Calculated properties

Within r2SCAN, GaAl<sub>2</sub>P<sub>3</sub> [C222] is found to have a formation energy per atom of -0.67 eV/atom.
CaZrGeO5 [C2/c] was studied in HSE06, where its calculated lowest direct band-gap energy E<sub>dir</sub> equals 5.687 eV.
MgNi<sub>2</sub>Al [P6<sub>3</sub>/mmc] was studied in PBEsol, where its c<sub>33</sub> equals 140.2 GPa, its c<sub>44</sub> equals 43.01 GPa, its Poisson's ratio from the Hill-averaged bulk and shear moduli equals 0.286, its longitudinal wave velocity of the polycrystalline aggregate equals 5.884 km/s, its shear sound speed (polycrystalline) equals 3.220 km/s and its Debye temperature Θ<sub>D</sub> from the average sound velocity equals 447.1 K.
Within PBEsol, ordered Mg<sub>0.25</sub>Zn<sub>0.75</sub>Se<sub>0.75</sub>Te<sub>0.25</sub> [Amm2] (+3% biaxial strain in the (001) plane, other dimensions held) (remark: doubtful) is found to have a low-frequency dielectric constant of 10.8.
Ca4Zn2SbAsBi2 [Cm] was studied in optB88-vdW (remark: doubtful: it includes the strain energy of another functional's geometry), where its formation energy per atom equals -0.83 eV/atom.
Pt<sub>4</sub>Pd<sub>3</sub>Si [I4/mmm] (+1.12% shear strain between [110] and [001]) was studied in PBEsol, where its DOS within ~0.2 eV of E<sub>F</sub> equals 0.998 states/eV per atom, its E<sub>strain</sub> equals 0.491 meV atom⁻¹ and its tangential stress equals 0.986 GPa.
Within rSCAN, Al<sub>2</sub>Se<sub>2</sub>Te [I4<sub>1</sub>md] (-4.5% uniaxial strain along [100], other dimensions held) is found to have an E<sub>strain</sub> of 13.07 meV atom⁻¹ and a stress along the uniaxial loading direction (positive for tension) of -3.173 GPa.
germanium disulfide [Pna2<sub>1</sub>] (on the lattice of SiS2) was studied in r2SCAN, where its mean nearest-neighbor separation equals 2.208 Å and its mean distance between the germanium site and the 4 closest atoms equals 2.215 Å.
Within HSE06, Ru<sub>3</sub>Zn<sub>2</sub>Si [Cmmm] is found to have a Debye temperature Θ<sub>D</sub> from the average sound velocity of 454.3 K.
LuSc3O6 [R3] was studied in PBEsol, where its low-frequency dielectric constant equals 19.3.
Within AFQMC, zinc-blende beryllium sulfide is found to have an atomic volume of 14.3 Å3/atom.
Mn<sub>3</sub>Ni [Pm-3m] was studied in PBEsol (remark: doubtful), where its c<sub>44</sub> equals 221.2 GPa, its Poisson's ratio from the Hill-averaged bulk and shear moduli equals 0.271, its longitudinal wave velocity of the polycrystalline aggregate equals 7.536 km/s, its shear sound speed (polycrystalline) equals 4.227 km/s and its Debye temperature Θ<sub>D</sub> from the average sound velocity equals 644.4 K.